DFT results

Q: What does a mean-field microkinetic model on RPBE//rev-vdW-DF2 (worse than guessing on published processes) give for thermal ALD of molybdenum on Mo(110) with MoF6 as the precursor, followed by HI and then H2 (doses: 10 Pa for 2 s then 100 Pa for 10 s then 100 Pa for 10 s, with 5 s purges) (remark: this model missed its lab check)?
A: The lowest temperature of the ALD window (scanned from 50 to 400 °C) is 225 °C and the highest temperature of the ALD window (scanned from 50 to 400 °C) is 400 °C.

Task: estimate the PBEsol result for wurtzite AlN with Ca on 12.5% of the cation sites and Ge on 12.5% of the cation sites (stress-free, one quasi-random Al36Ca6Ge6N48 cell, single domain) (remark: not checked against measurements).
Answer: piezoelectric constant e33 1.41 C/m², piezoelectric constant e31 -0.56 C/m², piezoelectric constant e15 -0.38 C/m² and piezoelectric constant e31,f of a clamped film -1.06 C/m²

Task: estimate the RPBE//r²SCAN+rVV10 result for the reaction Ge-O-H* + Hf(NMe2)4 → Ge-O-Hf(NMe2)3* + HNMe2 (next cycle's ligand exchange; following O-H* + GeCl4 → O-GeCl3* + HCl and then O-GeCl3* + H2O → O-GeCl2(OH)* + HCl and then O-GeCl2(OH)* + H2O → O-GeCl(OH)2* + HCl and then O-GeCl(OH)2* + H2O → O-Ge(OH)3* + HCl; the grafted Ge is bonded to one O of the surface) on SiO2(101) surface (α-cristobalite) bearing 4.9 OH/nm² as single silanols (in-plane supercell area 1.63 nm²) (remark: not checked against measurements).
Answer: adsorption energy before reaction (negative if bound) 0.22 eV, reaction energy (from the separated reactants to the separated products, at the best site found) -0.29 eV and reaction energy (from the separated reactants to the adsorbed products, before desorption) 0.46 eV

Q: What does r2SCAN give for the (Cl_C–H_i) defect complex in 4H-silicon carbide in P63mc, hexagonal (4H polytype, charge +2, Cs symmetry, local vibrational mode: the 2nd highest of 3, a bend or wag of H across its bond to Si) (remark: the structure may be metastable in r2SCAN)?
A: The share of the mode's kinetic energy (on the defect's H) is 0.94 and the angle of the motion from the c axis (for the defect's H) is 89 degrees.

Q: What does r2SCAN give for an O atom (bonded to 2 In and 1 Ga; to 3 In and 1 Ga without the defect; 2.51 Å from the defect) at an O vacancy holding two H (charge +2; as one H on metal and a hydroxyl; the missing O was bonded to 2 In and 1 Ga; nearest metals Ga at 1.7 Å, In at 2.0 Å, In at 2.3 Å, In at 3.6 Å and Zn at 4.6 Å) in low-density non-crystalline InGaZnO4 (mass density 4.75 g/cm³) (remark: such values missed their lab check; a learned potential made the glass)?
A: The quadrupole coupling C_Q of ¹⁷O is 5.56 MHz and the field-gradient asymmetry η is 0.60.

Q: What does ωB97X-D3(BJ) give for gaseous VOCl3⁻ (doublet, anion of: trichlorooxovanadium)?
A: The zero-point energy is 0.183 eV, the lowest harmonic wavenumber is 57 cm-1 and the highest harmonic wavenumber is 1122 cm-1.

Task: estimate the PBEsol result for the point defect Cl_i in rutile tin dioxide (in the lowest-energy configuration along its migration path) (remark: a rival form or path lies close; not checked against measurements).
Answer: lowest principal value of the elastic dipole (positive if it expands the crystal) (charge +1, Fermi level at the valence band top) 9.5 eV, middle principal value of the elastic dipole (positive if it expands the crystal) (charge +1, Fermi level at the valence band top) 22.8 eV and highest principal value of the elastic dipole (positive if it expands the crystal) (charge +1, Fermi level at the valence band top) 29.8 eV

Q: What does LC-ωPBE-D3(BJ)/SMD//B3LYP-D4 give for aqueous-phase silicon–oxygen bond scission by H3PO4 in silicon oxynitride modeled as the Si(NHSiH3)(OSiH3)(OH)-OSiH3 cluster (3 additional explicit water molecules, 1 M etchant, associative mechanism) (remark: this method missed its lab check; the change with temperature is unreliable)?
A: The log10 of the Eyring rate per bond in s⁻¹ (80 °C, 1 mol/L of etchant) is 1.3 and the log10 of the Eyring rate per bond in s⁻¹ (160 °C, 1 mol/L of etchant) is 1.2.

Task: estimate the DD-PBE0 on HSE06 geometries result for a vacancy of Ga next to a vacancy of N in wurtzite GaN in P63mc (charge +1, spin 1/2, about C1 symmetry, nucleus: Ga with 4 N at 1.93 to 1.95 Å, 1.93 Å from the atom with the most spin) (remark: the isotropic part lacks core polarization).
Answer: isotropic ⁶⁹Ga hyperfine coupling a -94.3 MHz and axial ⁶⁹Ga hyperfine coupling b (A∥ = a + 2b) 3.88 MHz

Task: estimate the PBEsol ΔSCF on r²SCAN+rVV10 geometries result for a C atom (in CHO2; bonded to H and 2 O) of reacted HCOOH (split into CHO2 (on Ti) and H (on N)) on bare TiN(100) (coverage 0.86 per nm²) (remark: not checked against measurements; other products may be lower).
Answer: core-level C 1s binding-energy shift (relative to C bonded to H and 2 O in gaseous HCOOH, after adding the adsorbate-free surface's work function) -5.29 eV

Task: estimate the LAK + Landauer transport result for C impurity at an interstitial site in the Σ75 asymmetric GB of fcc Rh, θ = 52.2°, (3 -4 0)/(2 -11 10) (ML-potential energy ranking 128 of 141 (1 = lowest energy), solute loading 0.92 atoms per nm²) (remark: the same calculation in r2SCAN missed its lab check on pure metals' clean boundaries).
Answer: specific resistance added to the clean boundary's 0.053 fΩ m², specific resistance 0.456 fΩ m², mean electron reflection probability (incident from the (3 -4 0) grain) 51.8 %, mean electron reflection probability (incident from the (2 -11 10) grain) 51.4 % and Landauer conductance per area 1.133 ×10¹⁵ S/m²

Q: What does RPA+rSE@PBEsol//r²SCAN+rVV10 give for BCl3 on Si(111) terminated by one H atom per surface Si atom (0.87 intact molecules per nm²) (remark: not checked against measurements)?
A: The adsorption energy (negative if bound) is -0.25 eV.

Q: What does r2SCAN give for polar orthorhombic (space group No. 29) Hf0.5Zr0.5O2 co-substituted with La (6.25% of cation sites) and Al (6.25% of cation sites) plus compensating O-site vacancies (3.12% of O sites) (σ = 0, Hf14Zr14La2Al2O62 SQS (one configuration), monodomain, direction 1 = longest axis, direction 3 = +P defined from the fluorite structure) (remark: not checked against measurements; the polar phase is strongly distorted)?
A: The piezoelectric constant d33 is -2.5 pm/V, the piezoelectric constant d31 is 0.1 pm/V, the piezoelectric constant d32 is -4.7 pm/V, the piezoelectric constant d15 is -3.7 pm/V, the piezoelectric constant d24 is 16.1 pm/V and the piezoelectric constant d33,f of a clamped film (along c) is -4.00 pm/V.

Task: estimate the ωB97M-V//ωB97X-D3(BJ) result for the gas-phase dissociation ZrCl4(PMe3)⁺ → ZrCl4⁺ + PMe3 (remark: not checked against measurements).
Answer: dissociation energy at 0 K 3.86 eV

Task: estimate the PBEsol on HSE06 geometries result for W on Ti's site in rutile TiO2 in P42/mnm (charge +1, spin 1/2, about D2h symmetry, nucleus: Ti with 6 O at 1.93 to 1.99 Å, 2.98 Å from the atom with the most spin, mean of 2 alike).
Answer: net spin on the atom (in its Voronoi cell) 0.078 electrons

Q: What does PBE0-D3(BJ) give for the gas-phase reaction AlCpCl2 → AlCl2 + Cp?
A: The shortest Al-C distance to the leaving ligand in the reactant is 2.206 Å, the longest Al-C distance to the leaving ligand in the reactant is 2.225 Å, the total Wiberg-Mayer bond order to the leaving ligand is 1.08, the Bader charge on the leaving ligand in the reactant is -0.77 e and the electronic dissociation energy to unrelaxed fragments is 369 kJ/mol.

Task: estimate the RPBE on rescaled rev-vdW-DF2 geometries result for a single Al-for-Ti substitution 0.4 Å under the mixed Si–Ti termination of TiSi(210) (axes b < c < a) (remark: the same calculation in rev-vdW-DF2 missed its lab check on pure metals).
Answer: substitution energy (Al taken from solid Al, Ti returned to solid Ti) 1.18 eV and segregation energy (from the like site 5.1 Å deep, negative if this site is favored) -1.46 eV

Q: What does RPBE give for the Mo adatom on pseudomorphic 2 ML Cu/Ru(0001) (remark: the same calculation in r2SCAN+rVV10 missed its lab check on metal adatoms; the adatom is metastable, as it's lower once it enters or rearranges the surface; functionals disagree on its spin; the added element's arrangement is assumed)?
A: The adsorption energy from the free atom (negative if bound) is -1.937 eV.

Q: What does LDA give for tetragonal (P42/nmc) HfO2 with La on 6.25% of the cation sites, Si on 3.12% of the cation sites and compensating vacancies on 1.56% of the O sites (stress-free, one quasi-random Hf29La2SiO63 cell) (remark: not checked against measurements; the tetragonal cell is distorted, and is tetragonal only on average; the cell is held, and may deform if free)?
A: The mean optical permittivity is 5.09.

Q: What does scalar-relativistic CCSD(T) give for an isolated pair of neutral C and Hf atoms (lowest electronic state found, relative to the separate atoms) (remark: not checked against measurements; lacks spin-orbit coupling, which matters here)?
A: The interaction energy (1.5 Å apart) is -1.784 eV and the interaction energy (1.6 Å apart) is -3.312 eV.

Task: estimate the ωB97X-D3(BJ) result for gaseous PFCl2⁻ (doublet, anion of: dichlorofluorophosphine).
Answer: zero-point energy 0.111 eV

Q: What does binary-encounter-Bethe (BEB) theory on Hartree-Fock orbitals with an ωB97M-V threshold give for gaseous NiF (name: nickel monofluoride) (remark: not checked against measurements; Hartree-Fock's electronic state may differ from DFT's)?
A: The electron-impact ionization rate coefficient (Maxwellian electrons, kT = 2 eV) is 1.3e-16 m³/s, the electron-impact ionization rate coefficient (Maxwellian electrons, kT = 3 eV) is 8.9e-16 m³/s, the electron-impact ionization rate coefficient (Maxwellian electrons, kT = 5 eV) is 5.2e-15 m³/s and the electron-impact ionization rate coefficient (Maxwellian electrons, kT = 10 eV) is 2.6e-14 m³/s.

Q: What does harmonic transition-state theory on optB88-vdW//rev-vdW-DF2 give for the reaction SiH* → H* + Si* on Mo/Si-terminated tetragonal MoSi2(110) (remark: the same calculation in rev-vdW-DF2 missed its lab check on barriers)?
A: The log10 of the forward rate constant in s⁻¹ (200 °C) is 11.3, the log10 of the forward rate constant in s⁻¹ (300 °C) is 11.6, the log10 of the forward rate constant in s⁻¹ (400 °C) is 11.8 and the log10 of the backward rate constant in s⁻¹ (300 °C, per site at unit coverages) is 10.8.

Task: estimate the ωB97X-D3(BJ) result for gaseous AlCl2(StBu)⁻ (doublet, anion of: (tert-butanethiolato)dichloroaluminium).
Answer: shortest Al-Cl distance (center to ligand) 2.192 Å, longest Al-Cl distance (center to ligand) 2.210 Å, Al-S distance 2.266 Å, Cl-Al-Cl angle 108 degrees, smallest Cl-Al-S angle 102 degrees and largest Cl-Al-S angle 111 degrees